Computed values

the reaction Co(CO)4* → Co(CO)3* + CO* on Al/Co-terminated CoAl(110) precovered with 3.3 C2H5 per nm² (0.91 nm² cell) was studied in rev-vdW-DF2 (remark: this method missed its lab check on clean surfaces' barriers; it may split as it lands; the barrier may be too high, as the path starts above the reactants' lowest state), where its barrier height from the adsorbed reactant to the transition state equals 0.90 eV.
Within LAK ΔSCF on r2SCAN geometries, an N atom (bonded to 1 N at 1.40 Å and 3 Ti at 2.00 to 2.08 Å; bonded to the added N; in the electrode's outer plane) at interstitial N (in the electrode's outer plane) in a stack of monoclinic HfO2(010) between TiN(001) electrodes with 7.5 more O per nm² (remark: atoms' shifts narrowly missed their lab check; one small model of the interface; includes a wider rearrangement of the stack) is found to have a N 1s BE (vs. E_F, calibrated to one measured line) of 397.34 eV and a N 1s CLS vs. the average BE in the defect-free electrode interior of 0.34 eV.
Within r2SCAN, an O atom (bonded to 1 In and 2 Ga; 2.93 Å from the defect) at an O vacancy with one H 4.4 Å away (charge +1; as H on metal; the missing O was bonded to 1 In and 2 Ga; the metals nearest to the vacant site are Ga at 2.1 Å, Ga at 2.5 Å, In at 2.7 Å, In at 3.1 Å and Ga at 3.2 Å) in amorphous In-Ga oxide (In:Ga = 2:1) (remark: such values missed their lab check; a learned potential made the glass) is found to have a C_Q (e²qQ/h) of ¹⁷O of 6.91 MHz and an asymmetry η_Q of the quadrupole coupling tensor of 0.15.
Within harmonic transition-state theory on rev-vdW-DF2, Rh–ligand bond scission in Rh(CH3C(O)CHC(CH2)O)(acac)* yielding Rh(acac)* + CH3C(O)CHC(CH2)O* on Rh(100) (acac: acetylacetonate) (remark: this method missed its lab check on barriers; DFT didn't follow the whole path) is found to have a 200 °C forward rate constant, log10(k/s⁻¹) of 0.6, a 300 °C forward rate constant, log10(k/s⁻¹) of 2.9, a 400 °C forward rate constant, log10(k/s⁻¹) of 4.5 and a base-10 logarithm of the per-site reverse rate constant in s⁻¹ at 300 °C and unit coverages of 0.5.
Within HISS, the hafnium-vacancy pair (Hf_Ga–V_Ga) in monoclinic Ga2O3 (4-fold O-coordinated Ga site (mean distance 1.84 Å) and 4-fold O-coordinated Ga site (mean distance 1.84 Å), total magnetic moment 2 μB for q = 0 and 1 μB for q = -1) (remark: it has rearranged away from the named sites; one charge is never the lowest (negative U); the host also self-traps holes; from an extrapolated curve; such barriers missed their lab check, and real ones can be far lower) is found to have a classical activation energy for hole capture at charge -1, from the CC diagram of 0.26 eV.
Within LAK with a full core hole on r2SCAN geometries, an O atom (neighbours Ga at 1.80 Å (which has 4 O), Ga at 1.90 Å (6 O), Zn at 1.99 Å (4 O)) in amorphous gallium-zinc oxide (2:1 Ga:Zn) (defect-free, melt-quenched sample 2, broadened by 1 eV, energy scale aligned to the experimental peak of ZnO) (remark: not checked against measurements; a learned potential made the glass) is found to have an O K-edge absorption cross section at the 1st of 2 peaks of 1.27 Mb and an O K-edge XANES peak height (absolute cross section, 2nd of 2 peaks) of 0.74 Mb.
The reaction Sn(HCOO)4* → Sn vacancy + Sn(HCOO)4(g) at a top Sn atom (originally bonded to 5 O and 1 F) on fluorinated rutile SnO2(110), with 9.3 F per nm² (1.29 nm² cell) was studied in HSE06-D3(BJ)//r2SCAN+rVV10 (remark: not checked against measurements; a state may be metastable; sensitive to the slab's thickness), where its energy change on desorption of the etch product equals 2.80 eV.
Within r2SCAN on r2SCAN+rVV10 geometries, a surface Al atom (bonded to 5 O; 3.6 Å below the adsorbate-free surface's top heavy atom) beside intact adsorbed Ti(OiPr)4 on amorphous Al2O3 bearing 7.2 OH groups per square nanometer (adsorbed at a surface density of 0.45 × 10¹⁴ per cm²) (remark: one small patch, and a learned potential made the glass; the surface is metastable, as it has a lower form; a bond of the surface opens) is found to have a ground-state Bader charge of Al of 2.50 e and a Q_Bader of Al (final state, incl. core-hole charge) of 2.98 e.
Within r2SCAN+rVV10, the reaction PH3(g) + CH3* → PH2* + CH4(g) (exchange with a surface group; the molecule's H atom bonds to the surface group's C atom, and the rest of the molecule stays on the surface) at a surface Ga atom on otherwise clean GaP(110) surface (an adjacent phosphorus terminated by hydrogen, lateral cell area 1.25 nm²) (remark: charges from the smooth valence density) is found to have a net charge on the reacting Ga atom from Bader analysis of the transition state of 0.97 e, a net charge on the reacting C atom from Bader analysis of the transition state of -0.48 e, a net charge on the reacting P atom from Bader analysis of the transition state of 0.70 e and a net charge on the reacting H atom from Bader analysis of the transition state of 0.21 e.
the aqueous cleavage of the Ge-O bond of GeF3-OSi(OH)3 (a cluster model of a silicate of Ge) by OH⁻ (3 further explicit waters, etchant at 1 mol/L, associative path) was studied in LC-ωPBE-D3(BJ)/SMD//B3LYP-D4 (remark: this method missed its lab check), where its G(reactant complex) − G(separated reactants) at 25 °C equals -20.7 kJ mol⁻¹, its relative free energy ΔG of the adduct IM1 at 25 °C (separated reactants taken as zero) equals -58.0 kJ mol⁻¹, its G_rel of intermediate 2 (adduct, 25 °C, reference: reactants at infinite separation) equals -129.1 kJ mol⁻¹, its ΔG(isolated reactants → TS3) at 25 °C with the Ge-O bond forming in TS3 equals -105.9 kJ mol⁻¹, its ΔG(separated reactants → adduct IM3) at 25 °C equals -119.7 kJ mol⁻¹ and its G(INT4, adduct) − G(separated reactants) at 25 °C equals -89.7 kJ mol⁻¹.
the gas-phase silylation Ru(CH2CHCH2)2(cod) + SiH4 → Ru(CH2CHCH2)(SiH3)(cod) + CH3CHCH2 (cod: 1,5-cyclooctadiene) was studied in transition-state theory with Eckart tunneling on PW6B95-D3(BJ)//ωB97X-D3(BJ) (remark: not checked against measurements; part of the path wasn't followed, so the barrier may be higher), where its log10 rate constant (cm3 molecule-1 s-1, 100 °C, high-P limit) equals -23.7, its log10 rate constant (cm3 molecule-1 s-1, 200 °C, high-P limit) equals -21.4, its log10 rate constant (cm3 molecule-1 s-1, 300 °C, high-P limit) equals -19.8 and its log10 rate constant (cm3 molecule-1 s-1, 400 °C, high-P limit) equals -18.7.
Within r2SCAN, an O atom (bonded to 3 In; 3.42 Å from the defect) at an O vacancy (charge +2; the missing O was bonded to 4 In; nearest metals In at 2.3 Å, In at 2.7 Å, In at 2.7 Å, In at 2.9 Å and In at 3.5 Å) in amorphous In-Zn oxide (In:Zn = 5:1) (remark: such values missed their lab check; a learned potential made the glass; includes a lasting rearrangement of the glass) is found to have a C_Q (e²qQ/h) of ¹⁷O of 5.05 MHz and an asymmetry η_Q of the quadrupole coupling tensor of 0.42.
Within r2SCAN + one-dimensional multiphonon theory with HSE06 coupling, the zinc-vacancy pair (Zn_Ga–V_Ga) in wurtzite GaN (total magnetization (μB): 2 for q = -2, 1 for q = -3, metastable minimum for q = -3) (remark: the pair isn't bound at some charges; from an extrapolated curve; such values missed their lab check badly, and real capture can be far faster) is found to have a direct multiphonon electron capture cross-section at room temperature, charge state -2 of 1.8e-20 cm².
A Ti atom (in C9H24N3Ti; bonded to 3 N, and to 2 Si and Ti of the surface) of reacted Ti(NEtMe)4 (split into C9H24N3Ti (on Si and Ti) and C3H8N (on Ti)) on TiSi2(001) (Strukturbericht C54, clean surface) (adsorbed at a surface density of 0.64 × 10¹⁴ per cm²) was studied in RPBE ΔSCF on r2SCAN+rVV10 geometries (remark: not checked against measurements; the thin slab distorts; the surface is metastable, as it has a lower form; other products may be lower; less sure for a transition metal in a compound), where its core-level Ti 2p3/2 binding-energy shift (relative to Ti bonded to 4 N in gaseous Ti(NEtMe)4, after adding the adsorbate-free surface's work function) equals -1.90 eV.
Within LC-ωPBE-D3(BJ)/SMD//B3LYP-D4, water-induced Si–F scission in Si(OH)3-F under aqueous conditions (1 extra explicit H2O, pure water, associative mechanism) (remark: this method missed its lab check) is found to have a G(reactant complex) − G(separated reactants) at 25 °C of 11.9 kJ mol⁻¹, a ΔG(INT) vs. separated reactants (adduct, 25 °C) of 37.0 kJ mol⁻¹, a ΔG‡ of TS2 (Si–F scission with 2 H transfers, 25 °C) measured from the separated reactants of 96.7 kJ mol⁻¹ and a relative free energy of the product complex (PC) at 25 °C, with the sum of the isolated reactants set to zero of 36.6 kJ mol⁻¹.
the oxygen vacancy near the interface between nitrided SiO2 and the polar faces of 4H-SiC (2.3 Å into the amorphous SiO2 from interface 1, the Si face, (0001), of 4H-SiC against nitrided SiO2, total charge +1, reaction: Si-H-Si → Si-Si + H on a nearby anion) was studied in r2SCAN + transition-state theory with a kT/h prefactor (remark: one path at one site in one model; a higher saddle may be missing; not checked against measurements), where its log10(k_f/s⁻¹) with zero-point energy correction at 125 °C equals -21.9 and its log10(k_f/s⁻¹) with zero-point energy correction at 400 °C equals -7.5.
the reaction Ru(CH2CHCHCH2)(PhEt)* → Ru(cyclo[C(CHCH3)CHCHCHCHCH])(CH2CHCHCH2)* + H* on Ru(10-11) (PhEt: ethylbenzene) was studied in harmonic transition-state theory on rev-vdW-DF2 (remark: this method missed its lab check on barriers; an adsorbate's ring lies on the surface, and has nearly left its metal), where its 200 °C forward rate constant, log10(k/s⁻¹) equals 7.8, its 300 °C forward rate constant, log10(k/s⁻¹) equals 8.6 and its 400 °C forward rate constant, log10(k/s⁻¹) equals 9.2.
Within HSE06, tungsten incorporated on the magnesium sublattice (W_Mg) in MgZnO2 [Pmc21] (ordered phase of the alloy) is found to have a ZPL energy for electron capture by the +3 charge state of 1.96 eV, a Franck–Condon shift for electron capture at charge +3 of 1.18 eV, an avg. phonon energy (e⁻ capture at q = +3) of 78 meV, a lower-bound Huang-Rhys factor for capture of an electron by the defect with charge +3 of 15.0, a configuration-coordinate crossing-point barrier for electron capture by the +3 charge state of 0.13 eV and an E_em (radiative e⁻ capture, initial charge +3) of 0.78 eV.
An O atom (bonded to 2 In and 2 Zn; 2.96 Å from the defect) at an O vacancy holding two H (charge 0; as two H on metals; the missing O was bonded to 1 In, 1 Ga and 1 Zn; nearest metals Ga at 1.7 Å, Zn at 2.0 Å, In at 2.6 Å, Zn at 3.0 Å and In at 3.6 Å) in reduced-density amorphous InGaZnO4 (ρ = 5.24 g cm⁻³) was studied in r2SCAN (remark: not checked against measurements; a learned potential made the glass; includes a lasting rearrangement of the glass; with the core hole its sign may differ), where its initial-state O 1s binding energy relative to the average for oxygen in the defect-free film equals -0.39 eV and its initial-state O 1s core-level shift (CLS) from the same atom's binding energy in the pristine structure equals -0.07 eV.
Within RPBE//rev-vdW-DF2, the reaction 7/2 W(s) + SiH(CH3)3(g) → 1/2 WSi2(s) + 3 WC(s) + 5 H2(g) (remark: not checked against measurements) is found to have a ΔE_el for the reaction of 1.67 eV, a Δ_rG at 200 °C, p_i = 1 bar for every gas of -1.08 eV, a Δ_rG at 300 °C, p_i = 1 bar for every gas of -1.46 eV and a Δ_rG at 400 °C, p_i = 1 bar for every gas of -1.86 eV.
Within PBEsol on rescaled r2SCAN geometries, a freestanding [2-1-10]-oriented nanowire, 1.25 nm in diameter, of Re [P63/mmc] (23-atom repeat unit) is found to have a g(E_F), electronic density of states per atom at the Fermi level of 0.926 states/(eV atom).
Within RPBE//r2SCAN+rVV10, the etch step (*Ge)(*Si)SiCl2 + Cl(g) → (*Ge)SiCl3 + *Si• (Cl• breaking the Si-Si back bond; once the site has reacted with 1 Cl2) on Si0.5Ge0.5(100)-(2×1) slab with every dimer atom bonded to a single Cl (cell area 1.22 nm²) (remark: not checked against measurements; includes the strain of a crowded layer; one random arrangement of the alloy; the path was followed in a higher electronic state; without the halogen atom's spin-orbit coupling) is found to have a reaction energy from the separated reactants to the product of -1.81 eV.
the first transition state in the aqueous oxidation of the Si-H bond of SiH2(GeH3)-H (a cluster model of SiGe) by ClO⁻ (3 further explicit waters, etchant at 1 mol/L, multistep oxidation; at this point: Si-O forms) was studied in B3LYP-D4/C-PCM, where its internuclear distance of the scissile Si–H bond to the leaving group equals 1.528 Å, its imaginary frequency magnitude equals 70 1/cm, its Si···O distance for the bond being formed equals 2.233 Å and its angle between the forming bond and the leaving-group bond equals 178 deg.
The reaction Sn(N2H4)2* + 4 F* → Sn vacancy + SnF4(N2H4)2(g) at a top Sn atom (originally bonded to 6 F) on SnF4 (001) (cell area 1.65 nm²) was studied in ωB97M-V//r2SCAN+rVV10 (remark: not checked against measurements), where its energy change on desorption of the etch product equals 4.46 eV.